monoclinic HfO2 (P21/c), interstitial Hf, net spin 1 μB at charge +3 and 0 μB at charge +2 by DD-r2SCAN (remark: such values missed their lab check) => emission linewidth at 0 K for electron capture by the +3 charge state 0.41 eV
beta-Si3N4 (P63/m), Re on Si's site, net spin 1 μB at charge -4 and 2 μB at charge -5, in a metastable form at charge -5 by hybrid DFT (HSE06) (remark: one charge is never the lowest (negative U); an unsure charge correction; one charge would lose its carrier to a band; such values missed their lab check) => PL band width W(0 K) for hole capture by the -5 state 0.46 eV
diamond cubic Si (Fd-3m, #227), In_Si-B_Si complex, μ_tot(q = -1) = 1 μB, μ_tot(q = -2) = 0 μB by HISS (remark: the pair isn't bound at some charges; such values missed their lab check) => emission linewidth at 0 K for electron capture by the -1 charge state 0.18 eV, PL band width W(0 K) for hole capture by the -2 state 0.15 eV
α-quartz SiO2 (P3221, #154), H_i-C_O complex, μ_tot(q = +1) = 0 μB, μ_tot(q = 0) = 1 μB by hybrid DFT (HSE06) (remark: such values missed their lab check) => emission linewidth at 0 K for electron capture by the +1 charge state 0.66 eV
4H-SiC (P63mc, #186), V_Si-V_Si complex, both on k sites of Si, spin moment 2 μB in charge state 0 and 3 μB in charge state -1 by DD-r2SCAN (remark: the same atoms are lower as another defect; the spin is unsure; may be a broken-symmetry spin state; such values missed their lab check) => emission linewidth at 0 K for electron capture by the 0 charge state 0.34 eV, PL band width W(0 K) for hole capture by the -1 state 0.42 eV
wurtzite AlN (P63mc, #186), Ni_Al, μ_tot(q = 0) = 3 μB, μ_tot(q = -1) = 2 μB by hybrid DFT (HSE06) (remark: such values missed their lab check) => emission linewidth at 0 K for electron capture by the 0 charge state 0.57 eV, PL band width W(0 K) for hole capture by the -1 state 0.55 eV
monoclinic ZrO2 (P21/c, #14), Re_Zr, μ_tot(q = 0) = 3 μB, μ_tot(q = -1) = 2 μB by HISS (remark: the host also self-traps holes; such values missed their lab check) => PL band width W(0 K) for hole capture by the -1 state 0.58 eV
wurtzite GaN, W_i, μ_tot(q = +5) = 1 μB, μ_tot(q = +4) = 0 μB by HISS (remark: an unsure charge correction; such values missed their lab check) => emission linewidth at 0 K for electron capture by the +5 charge state 0.44 eV